{"compound": "ordered Sn0.5Si2.5N4", "space_group": "#6", "system": "Vac_Si^{0} center (site 2 of 5), relative to the pure elements, supercell of 28 atoms", "method": "HSE", "formation energy [eV]": 7.9}